Computed values

r²SCAN predicts that MgZnO2 (Pmc2₁) with 6.25% Mo substitution for Zn (1.3×10²¹ cm⁻³) (ordered alloy, periodic array of neutral dopants, at the undoped r2SCAN lattice, site symmetry 1, no spin-orbit coupling) (remark: not checked against measurements; another form is close in energy, and other methods may prefer it; dopant states pin the Fermi level, so the carrier count is an estimate) has a doping-induced valence band edge shift (aligned at the host cores) of -0.055 eV, a spectral weight retained by the valence band edge of 89 %, a proportion of the VBM wavefunction residing on Mo of 0.2 %, a spin splitting at the top of the valence band (E_minority − E_majority) of 0.015 eV, an EC(doped) − EC(undoped) with the host cores aligned of -0.162 eV and an unfolded spectral weight of the conduction band minimum of 63 %.
TASK on r²SCAN geometries predicts that InSb (F-43m) with S on 1.56% of the Sb sites (2.3×10²⁰ cm⁻³) (periodic array of neutral dopants, at the undoped r2SCAN+rVV10 lattice, no spin-orbit coupling) (remark: not checked against measurements) has a doping-induced valence band edge shift (aligned at the host cores) of -0.035 eV, a spectral weight retained by the valence band edge of 97 %, a proportion of the VBM wavefunction residing on S of 0.3 %, an EC(doped) − EC(undoped) with the host cores aligned of -0.130 eV, an unfolded spectral weight of the conduction band minimum of 90 % and a S-projected weight of the conduction-band edge of 1.5 %.
r²SCAN gives substitutionally Cl-doped MgZnO2 (Pmc21), Cl_O on 1.56% of the O sites, 6.6×10²⁰ cm⁻³ (ordered alloy, periodic array of neutral dopants, site beside 2 Mg and 2 Zn, at the undoped r2SCAN lattice, site symmetry m, no spin-orbit coupling) (remark: not checked against measurements; another form is close in energy, and other methods may prefer it) a doping-induced valence band edge shift (aligned at the host cores) of -0.023 eV, a spectral weight retained by the valence band edge of 96 %, a proportion of the VBM wavefunction residing on Cl of 0.2 %, an EC(doped) − EC(undoped) with the host cores aligned of 0.002 eV, an unfolded spectral weight of the conduction band minimum of 99 % and a Cl-projected weight of the conduction-band edge of 0.7 %.
r²SCAN predicts that GaAs (space group F-43m) doped with 6.9×10²⁰ cm⁻³ Al occupying 3.12% of the Ga sublattice (non-SOC calculation, ordered array of neutral impurities, host at its undoped r2SCAN lattice constants) (remark: not checked against measurements) has a doping-induced valence band edge shift (aligned at the host cores) of -0.015 eV, a spectral weight retained by the valence band edge of 100 %, a proportion of the VBM wavefunction residing on Al of 0.4 %, an EC(doped) − EC(undoped) with the host cores aligned of 0.029 eV, an unfolded spectral weight of the conduction band minimum of 98 % and an Al-projected weight of the conduction-band edge of 0.5 %.
r²SCAN gives the R3m phase of InGaZnO4 with tin impurities occupying 4% of the zinc lattice sites (4.9×10²⁰ per cm³) (ordered uncharged dopants in a crystal with separate gallium and zinc layers, r2SCAN-optimized lattice of the undoped material, spin-orbit effects ignored) (remark: not checked against measurements) a doping-induced valence band edge shift (aligned at the host cores) of -0.028 eV, a spectral weight retained by the valence band edge of 88 %, a proportion of the VBM wavefunction residing on Sn of 0.0 %, an EC(doped) − EC(undoped) with the host cores aligned of -0.116 eV, an unfolded spectral weight of the conduction band minimum of 96 % and a Sn-projected weight of the conduction-band edge of 2.3 %.
LAK on r²SCAN+rVV10 geometries gives 2H-MoSe2:Re (P63/mmc, [Re] = 6.7×10²⁰ cm⁻³, 4.17% of Mo sites) (layered bulk, periodic dopants (q = 0), undoped r2SCAN+rVV10 cell, w/o SOC) (remark: not checked against measurements) a doping-induced valence band edge shift (aligned at the host cores) of -0.037 eV, a spectral weight retained by the valence band edge of 98 %, a proportion of the VBM wavefunction residing on Re of 2.2 %, a spin splitting at the top of the valence band (E_minority − E_majority) of 0.036 eV, an EC(doped) − EC(undoped) with the host cores aligned of -0.041 eV and an unfolded spectral weight of the conduction band minimum of 92 %.
HSE06 on r²SCAN geometries gives AlSb (F-43m) with Si on 6.25% of the Al sites (1.1×10²¹ cm⁻³) (periodic array of neutral dopants, at the undoped r2SCAN+rVV10 lattice, no spin-orbit coupling) (remark: not checked against measurements; its carriers are neither clearly free nor bound) a doping-induced valence band edge shift (aligned at the host cores) of -0.046 eV, a spectral weight retained by the valence band edge of 99 % and a proportion of the VBM wavefunction residing on Si of 0.7 %.
TASK on r²SCAN geometries predicts that 3C-SiC (space group F-43m) doped with 1.5×10²¹ cm⁻³ V occupying 3.12% of the Si sites (non-SOC calculation, ordered array of charge-neutral dopants, undoped r2SCAN cell parameters, dopant point group -42m) (remark: not checked against measurements; another form is close in energy, and other methods may prefer it) has a doping-induced valence band edge shift (aligned at the host cores) of -0.116 eV, a spectral weight retained by the valence band edge of 94 %, a proportion of the VBM wavefunction residing on V of 2.5 %, a spin splitting at the top of the valence band (E_minority − E_majority) of 0.013 eV, an EC(doped) − EC(undoped) with the host cores aligned of -0.011 eV and an unfolded spectral weight of the conduction band minimum of 88 %.
r²SCAN gives Br-doped cubic ZnS (F-43m) with 3.12% of the S sites substituted (8.0×10²⁰ cm⁻³) (non-SOC calculation, ordered array of neutral impurities, host at its undoped r2SCAN lattice constants) (remark: not checked against measurements) a doping-induced valence band edge shift (aligned at the host cores) of -0.051 eV, a spectral weight retained by the valence band edge of 97 %, a proportion of the VBM wavefunction residing on Br of 0.9 %, an EC(doped) − EC(undoped) with the host cores aligned of -0.063 eV, an unfolded spectral weight of the conduction band minimum of 99 % and a Br-projected weight of the conduction-band edge of 1.1 %.
r²SCAN gives MgZnO2 (Pmc2₁) with 12.5% Hf substitution for Mg (2.6×10²¹ cm⁻³) (ordered alloy, charge-neutral dopants repeated periodically, cell at the pristine-host r2SCAN lattice, dopant site symmetry m (Cs), spin-orbit omitted) (remark: not checked against measurements; the host is distorted throughout the cell) a doping-induced valence band edge shift (aligned at the host cores) of -0.195 eV, a spectral weight retained by the valence band edge of 74 % and a proportion of the VBM wavefunction residing on Hf of 0.3 %.
TASK on r²SCAN geometries predicts that α-Ga2O3 (R-3c) with Mo on 3.12% of the Ga sites (1.3×10²¹ cm⁻³) (periodic array of neutral dopants, at the undoped r2SCAN lattice, no spin-orbit coupling) (remark: not checked against measurements) has a doping-induced valence band edge shift (aligned at the host cores) of -0.033 eV, a spectral weight retained by the valence band edge of 96 %, a proportion of the VBM wavefunction residing on Mo of 0.1 %, a spin splitting at the top of the valence band (E_minority − E_majority) of 0.008 eV, an EC(doped) − EC(undoped) with the host cores aligned of 0.097 eV and an unfolded spectral weight of the conduction band minimum of 97 %.
TASK on r²SCAN geometries gives Ga-doped cubic ZnS (F-43m) with 3.12% of the Zn sites substituted (8.0×10²⁰ cm⁻³) (non-SOC calculation, ordered array of neutral impurities, host at its undoped r2SCAN lattice constants) (remark: not checked against measurements) a doping-induced valence band edge shift (aligned at the host cores) of -0.015 eV, a spectral weight retained by the valence band edge of 99 %, a proportion of the VBM wavefunction residing on Ga of 0.2 % and a spin splitting at the top of the valence band (E_minority − E_majority) of 0.015 eV.
LAK on r²SCAN geometries gives MgZnO2 (Pmc21) with Al on 12.5% of the Zn sites (2.6×10²¹ cm⁻³) (ordered alloy, periodic array of neutral dopants, at the undoped r2SCAN lattice, no spin-orbit coupling) (remark: not checked against measurements) a doping-induced valence band edge shift (aligned at the host cores) of -0.092 eV, a spectral weight retained by the valence band edge of 78 %, a proportion of the VBM wavefunction residing on Al of 0.1 %, an EC(doped) − EC(undoped) with the host cores aligned of -0.075 eV, an unfolded spectral weight of the conduction band minimum of 99 % and an Al-projected weight of the conduction-band edge of 2.4 %.
LAK on r²SCAN geometries predicts that AlAs (space group F-43m) doped with 6.8×10²⁰ cm⁻³ Cd occupying 3.12% of the Al sublattice (non-SOC calculation, ordered array of neutral impurities, host at its undoped r2SCAN lattice constants) (remark: not checked against measurements) has a doping-induced valence band edge shift (aligned at the host cores) of 0.163 eV, a spectral weight retained by the valence band edge of 79 %, a proportion of the VBM wavefunction residing on Cd of 6.1 %, an EC(doped) − EC(undoped) with the host cores aligned of 0.052 eV, an unfolded spectral weight of the conduction band minimum of 98 % and a Cd-projected weight of the conduction-band edge of 1.3 %.
HSE06 on r²SCAN geometries gives GaSb:C (F-43m, [C] = 1.1×10²¹ cm⁻³, 6.25% of the Ga sublattice) (neutral dopants in a periodic supercell, lattice constants fixed at the undoped r2SCAN+rVV10 values, without SOC) (remark: not checked against measurements; its carriers are neither clearly free nor bound) a doping-induced valence band edge shift (aligned at the host cores) of -0.060 eV, a spectral weight retained by the valence band edge of 93 % and a proportion of the VBM wavefunction residing on C of 1.3 %.
HSE06 on r²SCAN geometries gives Nb_Ge-doped rutile-type GeO2 (P42/mnm) at 6.25% Ge-site occupancy (2.2×10^21 cm^-3) (non-SOC calculation, ordered array of neutral impurities, host at its undoped r2SCAN lattice constants) (remark: not checked against measurements) a doping-induced valence band edge shift (aligned at the host cores) of -0.020 eV, a spectral weight retained by the valence band edge of 99 %, a proportion of the VBM wavefunction residing on Nb of 0.1 %, a spin splitting at the top of the valence band (E_minority − E_majority) of -0.005 eV, an EC(doped) − EC(undoped) with the host cores aligned of 0.302 eV and an unfolded spectral weight of the conduction band minimum of 90 %.